We ran DFT-r2SCAN on Mn2CuC [R-3m, rhombohedral] (in the unit cell of Mn2ZnC) and found that its mean distance to the closest neighbouring atom is 2.160 Å and its average of the 12 shortest interatomic distances from the Cu site is 2.759 Å.
We ran DFT-r2SCAN on ZrTi2C3 [Immm, orthorhombic] (+1.2% [100]/[001] shear strain) and found that its mean distance to the closest neighbouring atom is 2.186 Å, its shortest Ti–X distance (X in the first shell) is 2.161 Å and its distance from titanium to the furthest atom in its first coordination sphere is 2.252 Å.
When Ir2TiGa [Fm-3m, cubic] (in the unit cell of Ir2ZnGa) is calculated with DFT-PBEsol, the mean distance to the closest neighbouring atom is 2.601 Å and the average of the 8 shortest interatomic distances from the Ti site is 2.601 Å.
When CdPb4S4Se [R3m, rhombohedral] (in the unit cell of MgPb4S4Se) is calculated with DFT-HSE06, the mean distance to the closest neighbouring atom is 2.901 Å and the average of the 6 shortest interatomic distances from the Cd site is 2.815 Å.
We ran DFT-r2SCAN on NbVRu3Si2 [R3m] (+3% biaxial strain in the (0001) plane, other dimensions held) and found that its mean distance to the closest neighbouring atom is 2.552 Å, its shortest V–X distance (X in the first shell) is 2.560 Å and its distance from vanadium to the furthest atom in its first coordination sphere is 3.118 Å.
When Fe2YO [Imma, orthorhombic] (ε = -1.5% along [010], all other strain components zero) is calculated with DFT-PBEsol, the mean distance to the closest neighbouring atom is 1.986 Å, the shortest O–X distance (X in the first shell) is 1.726 Å and the distance from oxygen to the furthest atom in its first coordination sphere is 1.928 Å.
We ran DFT-PBEsol on MnCoSn2 [P6/mmm, hexagonal] (120° spin structure) and found that its mean distance to the closest neighbouring atom is 2.599 Å.
When Pb2STe [R3m, rhombohedral] ((0001) in-plane biaxial strain of +1%, no out-of-plane cell relaxation) is calculated with DFT-r2SCAN, the mean distance to the closest neighbouring atom is 3.108 Å, the shortest Te–X distance (X in the first shell) is 3.249 Å and the distance from tellurium to the furthest atom in its first coordination sphere is 3.258 Å.
When Sc5Bi4S [I4/mmm, tetragonal] (in the unit cell of Sc5Sb4S) is calculated with DFT-r2SCAN, the mean distance to the closest neighbouring atom is 2.778 Å and the average of the 6 shortest interatomic distances from the Bi site is 2.920 Å.
We ran r2SCAN+rVV10 on Ga2STe2 [R-3m, rhombohedral] (in the unit cell of Sb2STe2) and found that its mean distance to the closest neighbouring atom is 2.767 Å and its average of the 6 shortest interatomic distances from the Ga site is 2.823 Å.
When ZrTiTe4 [P2/m, monoclinic] ((100) in-plane biaxial strain of +2.4%, no out-of-plane cell relaxation) is calculated with r2SCAN+D3(BJ), the mean distance to the closest neighbouring atom is 2.826 Å, the shortest Zr–X distance (X in the first shell) is 2.898 Å and the distance from zirconium to the furthest atom in its first coordination sphere is 2.903 Å.
When In2Ga4SeS5 [Cm] (+1.8% shear strain between [010] and [100]) is calculated with r2SCAN+D3(BJ), the mean distance to the closest neighbouring atom is 2.387 Å, the shortest In–X distance (X in the first shell) is 2.492 Å and the distance from indium to the furthest atom in its first coordination sphere is 2.604 Å.
When ZrRuCoAl [F-43m, cubic] (in the unit cell of ZrRuCoGa) is calculated with DFT-r2SCAN, the mean distance to the closest neighbouring atom is 2.661 Å and the average of the 8 shortest interatomic distances from the Al site is 2.661 Å.
We ran DFT-r2SCAN on Mg3Y2LuN3O3 [C2/m] (on the lattice of Mg3LuSc2N3O3) and found that its mean distance to the closest neighbouring atom is 2.192 Å and its average of the 6 shortest interatomic distances from the Y site is 2.233 Å.
When Ir5Co [Amm2, orthorhombic] (+−+− spin arrangement) is calculated with DFT-PBEsol, the mean distance to the closest neighbouring atom is 2.649 Å.
We ran DFT-HSE06 on AgGaTe2 [I-42d] (+1.5% biaxial strain in the (001) plane, other dimensions held) and found that its mean distance to the closest neighbouring atom is 2.705 Å, its shortest Te–X distance (X in the first shell) is 2.663 Å and its distance from tellurium to the furthest atom in its first coordination sphere is 2.834 Å.
When AlNiO3 [R3c, rhombohedral] (in the unit cell of TiNiO3) is calculated with DFT-r2SCAN, the mean distance to the closest neighbouring atom is 1.959 Å and the average of the 6 shortest interatomic distances from the Al site is 1.989 Å.
When MnNi2Zn [R-3m, rhombohedral] (in the unit cell of MnIr2Zn) is calculated with DFT-r2SCAN, the mean distance to the closest neighbouring atom is 2.602 Å and the average of the 8 shortest interatomic distances from the Ni site is 2.608 Å.
We ran DFT-r2SCAN on Ni4CuAgIn6 [P2/m, monoclinic] (ε = +2.4% along [100], all other strain components zero) and found that its mean distance to the closest neighbouring atom is 2.664 Å, its shortest In–X distance (X in the first shell) is 2.643 Å and its distance from indium to the furthest atom in its first coordination sphere is 3.254 Å.
When ThCr2Si2-type BaRh2As2 [I4/mmm] (+2% uniaxial strain along [001], other dimensions held) is calculated with DFT-r2SCAN, the mean distance to the closest neighbouring atom is 2.655 Å, the shortest As–X distance (X in the first shell) is 2.453 Å and the distance from arsenic to the furthest atom in its first coordination sphere is 2.453 Å.
We ran DFT-r2SCAN on Sc5Sb4Se [I4/m, tetragonal] (in the unit cell of Sc5As4Se) and found that its mean distance to the closest neighbouring atom is 2.695 Å and its average of the 6 shortest interatomic distances from the Sb site is 2.757 Å.
We ran DFT-r2SCAN on Nb2VN3 [Cm, monoclinic] (ε = +2.4% along [100], all other strain components zero) and found that its mean distance to the closest neighbouring atom is 2.142 Å, its shortest N–X distance (X in the first shell) is 2.087 Å and its distance from nitrogen to the furthest atom in its first coordination sphere is 2.263 Å.
We ran DFT-HSE06 on rhombohedral potassium niobium oxide (+0.75% [11-20]/[1-100] shear strain) and found that its mean distance to the closest neighbouring atom is 2.047 Å, its shortest K–X distance (X in the first shell) is 2.745 Å and its distance from potassium to the furthest atom in its first coordination sphere is 2.941 Å.
When Mn3Ge [Pm-3m, cubic] (+3% [001]/[110] shear strain) is calculated with DFT-PBEsol, the mean distance to the closest neighbouring atom is 2.514 Å, the shortest Ge–X distance (X in the first shell) is 2.514 Å and the distance from germanium to the furthest atom in its first coordination sphere is 2.568 Å.
When Ga3Al3P4Sb2 [P3m1] (on the lattice of Ga3Al3P4As2) is calculated with DFT-HSE06, the mean distance to the closest neighbouring atom is 2.348 Å and the average of the 4 shortest interatomic distances from the Sb site is 2.514 Å.
We ran DFT-HSE06 on LaGaN2 [P3121, trigonal] (ε = -3.6% along [0001], all other strain components zero) and found that its mean distance to the closest neighbouring atom is 2.028 Å, its shortest La–X distance (X in the first shell) is 2.455 Å and its distance from lanthanum to the furthest atom in its first coordination sphere is 2.486 Å.
We ran DFT-HSE06 on MgHgZn3S5 [Imm2, orthorhombic] (in the unit cell of MgHgZn3Se5) and found that its mean distance to the closest neighbouring atom is 2.505 Å and its average of the 4 shortest interatomic distances from the S site is 2.532 Å.
When Mg4S2SeTe [P3m1, trigonal] ((0001) in-plane biaxial strain of +2%, no out-of-plane cell relaxation) is calculated with DFT-PBEsol, the mean distance to the closest neighbouring atom is 2.541 Å, the shortest Mg–X distance (X in the first shell) is 2.457 Å and the distance from magnesium to the furthest atom in its first coordination sphere is 2.839 Å.
We ran DFT-r2SCAN on W3Mo5 [Imm2, orthorhombic] (in the unit cell of Nb3Mo5) and found that its mean distance to the closest neighbouring atom is 2.771 Å and its average of the 14 shortest interatomic distances from the W site is 2.957 Å.
When PdNiCuSn [Pmmm, orthorhombic] (+2.4% [001]/[010] shear strain) is calculated with DFT-r2SCAN, the mean distance to the closest neighbouring atom is 2.666 Å, the shortest Cu–X distance (X in the first shell) is 2.666 Å and the distance from copper to the furthest atom in its first coordination sphere is 2.780 Å.
When SrTlO6I [P312] (-3% uniaxial strain along [1-100], other dimensions held) is calculated with DFT-HSE06, the mean distance to the closest neighbouring atom is 1.975 Å, the shortest I–X distance (X in the first shell) is 1.863 Å and the distance from iodine to the furthest atom in its first coordination sphere is 1.872 Å.
When Mn4Fe2InGa [Pmmm, orthorhombic] (in the unit cell of Mn4Fe2AlGa) is calculated with DFT-PBEsol, the mean distance to the closest neighbouring atom is 2.433 Å and the average of the 12 shortest interatomic distances from the In site is 2.601 Å.